PBE predicts that the (11-20) surface of ordered Mg₀.₅Zn₀.₅O (R3m) (9.7 Å thick film) (remark: doubtful: it includes the strain energy of another functional's geometry) has a surface energy of 1.13 J/m².
r2SCAN+rVV10 predicts that the (010) surface of orthorhombic AIS (8.2 Å thick film) has a surface energy of 0.53 J/m².
LDA gives the (10-10) surface of Fe2Ni (P-3m1) (13.5 Å film) a surface energy of 2.84 J/m².
MEAM (force field) gives the (110) surface of MnFeNi (I4mm) (6.9 Å film) a surface energy of 1.94 J/m².
MACE-MPA-0 (machine-learned potential) gives the (11-20) surface of wurtzite AlN (P63mc) (4.7 Å film) a surface energy of 2.23 J/m².
revPBE gives the (100) surface of FeCoNi (I4mm) (6.1 Å thick film) (remark: doubtful: it includes the strain energy of another functional's geometry) a surface energy of 2.54 J/m².
PBEsol gives the (010) surface of GeSiO4 (Cmmm) (6.1 Å film) a surface energy of 0.91 J/m².
LAK predicts that the (100) surface of NbVO₅ (Pmn2₁) (5.6 Å thick film) (remark: doubtful: it includes the strain energy of another functional's geometry) has a surface energy of 0.60 J/m².
r2SCAN gives the (110) surface of B19 TiAu (Pmma) (3.6 Å thick film) (remark: doubtful: it includes the strain energy of another functional's geometry) a surface energy of 1.68 J/m².
PBEsol gives the (10-10) surface of ZrN (P63/mmc) (10.9 Å film) (remark: doubtful: it includes the strain energy of another functional's geometry) a surface energy of 2.39 J/m².
r2SCAN+rVV10 gives the (010) surface of ScVB₂ (P2₁/m) (9.2 Å thick film) (remark: doubtful: it includes the strain energy of another functional's geometry) a surface energy of 2.86 J/m².
SevenNet-l3i5 (machine-learned potential) gives the (100) surface of D022-TiGa₃ (3.7 Å thick film) a surface energy of 1.20 J/m².